Computed values

SrSn(PO4)2 (C2/c) | hybrid DFT (HSE06) | largest principal value of the lattice thermal conductivity tensor at room temperature (HSE06, phonon BTE): 3.35 W/(m K)
Hf2(CN2)N2 (P-3m1) | hybrid DFT (HSE06) | largest principal value of the lattice thermal conductivity tensor at room temperature (HSE06, phonon BTE): 3.38 W/(m K)
Cu3Mg(OH)6Cl2 (R-3m), temperature: 300 | hybrid DFT (HSE06) (remark: without scattering by spins) | largest principal value of the lattice thermal conductivity tensor at room temperature (HSE06, phonon BTE): 7.38 W/(m K) | mean lattice contribution to the thermal conductivity at room temperature with all elements monoisotopic (Boltzmann equation, HSE06): 6.43 W/(m K) | 300 K lattice thermal conductivity (LTC) along a from the Peierls–Boltzmann equation using HSE06: 5.80 W/(m K) | lattice thermal conductivity along the b axis at room temperature from the Boltzmann transport equation with HSE06: 5.80 W/(m K) | phonon thermal conductivity along c at room temperature from Boltzmann transport calculations with the HSE06 hybrid functional: 7.38 W/(m K)
Mg2GaSbN4 (Pmn2_1) | hybrid DFT (HSE06) | largest principal value of the lattice thermal conductivity tensor at room temperature (HSE06, phonon BTE): 77.44 W/(m K)
CdSnSbP (Cc) | hybrid DFT (HSE06) | largest principal value of the lattice thermal conductivity tensor at room temperature (HSE06, phonon BTE): 7.67 W/(m K)
CaV2O6 (C2/m), temperature: 300 | hybrid DFT (HSE06) | largest principal value of the lattice thermal conductivity tensor at room temperature (HSE06, phonon BTE): 5.88 W/(m K) | mean lattice contribution to the thermal conductivity at room temperature with all elements monoisotopic (Boltzmann equation, HSE06): 3.58 W/(m K) | four-phonon scattering fraction for heat-carrying phonons at room temperature (BTE, HSE06): 28.7 % | Λ at κ_cum/κL = 0.5 (HSE06 phonon BTE, 300 K): 4.5 nm | 300 K lattice thermal conductivity (LTC) along a from the Peierls–Boltzmann equation using HSE06: 1.99 W/(m K) | lattice thermal conductivity along the b axis at room temperature from the Boltzmann transport equation with HSE06: 5.88 W/(m K)
ZnGaAsS (R3m) | hybrid DFT (HSE06) | largest principal value of the lattice thermal conductivity tensor at room temperature (HSE06, phonon BTE): 20.15 W/(m K)
Zn2SnSiN4 (Pmn2_1) | hybrid DFT (HSE06) | largest principal value of the lattice thermal conductivity tensor at room temperature (HSE06, phonon BTE): 43.20 W/(m K)
NaTa3O8 (Ibam), temperature: 300 | hybrid DFT (HSE06) | largest principal value of the lattice thermal conductivity tensor at room temperature (HSE06, phonon BTE): 3.99 W/(m K) | mean lattice contribution to the thermal conductivity at room temperature with all elements monoisotopic (Boltzmann equation, HSE06): 3.21 W/(m K) | four-phonon scattering fraction for heat-carrying phonons at room temperature (BTE, HSE06): 12.1 % | Λ at κ_cum/κL = 0.5 (HSE06 phonon BTE, 300 K): 7.5 nm | 300 K lattice thermal conductivity (LTC) along a from the Peierls–Boltzmann equation using HSE06: 3.99 W/(m K) | lattice thermal conductivity along the b axis at room temperature from the Boltzmann transport equation with HSE06: 2.95 W/(m K)
KSbO3 (R-3) | hybrid DFT (HSE06) | largest principal value of the lattice thermal conductivity tensor at room temperature (HSE06, phonon BTE): 8.35 W/(m K)
Sr2ScSbO6 (P2_1/c), temperature: 300 | hybrid DFT (HSE06) | largest principal value of the lattice thermal conductivity tensor at room temperature (HSE06, phonon BTE): 3.81 W/(m K) | mean lattice contribution to the thermal conductivity at room temperature with all elements monoisotopic (Boltzmann equation, HSE06): 3.64 W/(m K) | four-phonon scattering fraction for heat-carrying phonons at room temperature (BTE, HSE06): 12.4 % | Λ at κ_cum/κL = 0.5 (HSE06 phonon BTE, 300 K): 24.2 nm | 300 K lattice thermal conductivity (LTC) along a from the Peierls–Boltzmann equation using HSE06: 3.55 W/(m K) | lattice thermal conductivity along the b axis at room temperature from the Boltzmann transport equation with HSE06: 3.81 W/(m K)
VSbO5 (C2/c), temperature: 300 | hybrid DFT (HSE06) | largest principal value of the lattice thermal conductivity tensor at room temperature (HSE06, phonon BTE): 5.38 W/(m K) | mean lattice contribution to the thermal conductivity at room temperature with all elements monoisotopic (Boltzmann equation, HSE06): 4.27 W/(m K) | four-phonon scattering fraction for heat-carrying phonons at room temperature (BTE, HSE06): 27.4 % | Λ at κ_cum/κL = 0.5 (HSE06 phonon BTE, 300 K): 9.7 nm | 300 K lattice thermal conductivity (LTC) along a from the Peierls–Boltzmann equation using HSE06: 4.33 W/(m K) | lattice thermal conductivity along the b axis at room temperature from the Boltzmann transport equation with HSE06: 3.26 W/(m K)
Mg2ZnN2 (I4/mmm) | hybrid DFT (HSE06) | largest principal value of the lattice thermal conductivity tensor at room temperature (HSE06, phonon BTE): 19.04 W/(m K)
PaVO5 (Pma2), temperature: 300, grain: 50 | hybrid DFT (HSE06) | largest principal value of the lattice thermal conductivity tensor at room temperature (HSE06, phonon BTE): 9.29 W/(m K) | mean lattice contribution to the thermal conductivity at room temperature with all elements monoisotopic (Boltzmann equation, HSE06): 6.85 W/(m K) | four-phonon scattering fraction for heat-carrying phonons at room temperature (BTE, HSE06): 7.3 % | Λ at κ_cum/κL = 0.5 (HSE06 phonon BTE, 300 K): 28.2 nm | 300 K lattice thermal conductivity (LTC) along a from the Peierls–Boltzmann equation using HSE06: 6.41 W/(m K) | lattice thermal conductivity along the b axis at room temperature from the Boltzmann transport equation with HSE06: 4.79 W/(m K)
CaTa2O6 (Pbcn) | hybrid DFT (HSE06) | largest principal value of the lattice thermal conductivity tensor at room temperature (HSE06, phonon BTE): 6.42 W/(m K)
Zn3Al2SeS5 (P1), temperature: 300 | hybrid DFT (HSE06) | largest principal value of the lattice thermal conductivity tensor at room temperature (HSE06, phonon BTE): 10.19 W/(m K) | mean lattice contribution to the thermal conductivity at room temperature with all elements monoisotopic (Boltzmann equation, HSE06): 9.96 W/(m K) | four-phonon scattering fraction for heat-carrying phonons at room temperature (BTE, HSE06): 8.7 % | Λ at κ_cum/κL = 0.5 (HSE06 phonon BTE, 300 K): 166.1 nm | 300 K lattice thermal conductivity (LTC) along a from the Peierls–Boltzmann equation using HSE06: 9.92 W/(m K) | lattice thermal conductivity along the b axis at room temperature from the Boltzmann transport equation with HSE06: 9.66 W/(m K)
ordered Mg0.75Zn0.25S (P-43m) | hybrid DFT (HSE06) | largest principal value of the lattice thermal conductivity tensor at room temperature (HSE06, phonon BTE): 17.81 W/(m K)
ScInS3 (R3c), temperature: 300 | hybrid DFT (HSE06) | largest principal value of the lattice thermal conductivity tensor at room temperature (HSE06, phonon BTE): 3.47 W/(m K) | mean lattice contribution to the thermal conductivity at room temperature with all elements monoisotopic (Boltzmann equation, HSE06): 2.95 W/(m K) | four-phonon scattering fraction for heat-carrying phonons at room temperature (BTE, HSE06): 8.2 % | Λ at κ_cum/κL = 0.5 (HSE06 phonon BTE, 300 K): 31.4 nm | 300 K lattice thermal conductivity (LTC) along a from the Peierls–Boltzmann equation using HSE06: 2.69 W/(m K) | lattice thermal conductivity along the b axis at room temperature from the Boltzmann transport equation with HSE06: 2.69 W/(m K)
Sr4SnN4 (P2_1/c), temperature: 300 | hybrid DFT (HSE06) | largest principal value of the lattice thermal conductivity tensor at room temperature (HSE06, phonon BTE): 2.53 W/(m K) | mean lattice contribution to the thermal conductivity at room temperature with all elements monoisotopic (Boltzmann equation, HSE06): 2.29 W/(m K) | four-phonon scattering fraction for heat-carrying phonons at room temperature (BTE, HSE06): 5.3 % | Λ at κ_cum/κL = 0.5 (HSE06 phonon BTE, 300 K): 36.7 nm | 300 K lattice thermal conductivity (LTC) along a from the Peierls–Boltzmann equation using HSE06: 2.44 W/(m K) | lattice thermal conductivity along the b axis at room temperature from the Boltzmann transport equation with HSE06: 2.15 W/(m K)
HgCdO2 (C2/m), temperature: 300 | hybrid DFT (HSE06) | largest principal value of the lattice thermal conductivity tensor at room temperature (HSE06, phonon BTE): 12.46 W/(m K) | mean lattice contribution to the thermal conductivity at room temperature with all elements monoisotopic (Boltzmann equation, HSE06): 9.05 W/(m K) | four-phonon scattering fraction for heat-carrying phonons at room temperature (BTE, HSE06): 9.4 % | Λ at κ_cum/κL = 0.5 (HSE06 phonon BTE, 300 K): 52.2 nm | 300 K lattice thermal conductivity (LTC) along a from the Peierls–Boltzmann equation using HSE06: 7.22 W/(m K) | lattice thermal conductivity along the b axis at room temperature from the Boltzmann transport equation with HSE06: 7.22 W/(m K)
ZrVF6 (Fm-3m), temperature: 300 | hybrid DFT (HSE06) (remark: without scattering by spins) | largest principal value of the lattice thermal conductivity tensor at room temperature (HSE06, phonon BTE): 4.91 W/(m K) | mean lattice contribution to the thermal conductivity at room temperature with all elements monoisotopic (Boltzmann equation, HSE06): 4.91 W/(m K) | 300 K lattice thermal conductivity (LTC) along a from the Peierls–Boltzmann equation using HSE06: 4.91 W/(m K) | lattice thermal conductivity along the b axis at room temperature from the Boltzmann transport equation with HSE06: 4.91 W/(m K) | phonon thermal conductivity along c at room temperature from Boltzmann transport calculations with the HSE06 hybrid functional: 4.91 W/(m K)
Ca3MgSe4 (Cmmm), temperature: 300 | hybrid DFT (HSE06) | largest principal value of the lattice thermal conductivity tensor at room temperature (HSE06, phonon BTE): 5.19 W/(m K) | mean lattice contribution to the thermal conductivity at room temperature with all elements monoisotopic (Boltzmann equation, HSE06): 5.04 W/(m K) | four-phonon scattering fraction for heat-carrying phonons at room temperature (BTE, HSE06): 17.0 % | Λ at κ_cum/κL = 0.5 (HSE06 phonon BTE, 300 K): 26.2 nm | 300 K lattice thermal conductivity (LTC) along a from the Peierls–Boltzmann equation using HSE06: 4.52 W/(m K) | lattice thermal conductivity along the b axis at room temperature from the Boltzmann transport equation with HSE06: 5.08 W/(m K)
TiVO3 (R-3), temperature: 300 | hybrid DFT (HSE06) (remark: without scattering by spins) | largest principal value of the lattice thermal conductivity tensor at room temperature (HSE06, phonon BTE): 14.93 W/(m K) | mean lattice contribution to the thermal conductivity at room temperature with all elements monoisotopic (Boltzmann equation, HSE06): 14.13 W/(m K) | 300 K lattice thermal conductivity (LTC) along a from the Peierls–Boltzmann equation using HSE06: 13.65 W/(m K) | lattice thermal conductivity along the b axis at room temperature from the Boltzmann transport equation with HSE06: 13.65 W/(m K) | phonon thermal conductivity along c at room temperature from Boltzmann transport calculations with the HSE06 hybrid functional: 14.93 W/(m K)
BaRuO4 (I4_1/a), temperature: 300 | hybrid DFT (HSE06) (remark: without scattering by spins) | largest principal value of the lattice thermal conductivity tensor at room temperature (HSE06, phonon BTE): 1.63 W/(m K) | mean lattice contribution to the thermal conductivity at room temperature with all elements monoisotopic (Boltzmann equation, HSE06): 1.53 W/(m K) | 300 K lattice thermal conductivity (LTC) along a from the Peierls–Boltzmann equation using HSE06: 1.63 W/(m K) | lattice thermal conductivity along the b axis at room temperature from the Boltzmann transport equation with HSE06: 1.63 W/(m K) | phonon thermal conductivity along c at room temperature from Boltzmann transport calculations with the HSE06 hybrid functional: 1.32 W/(m K)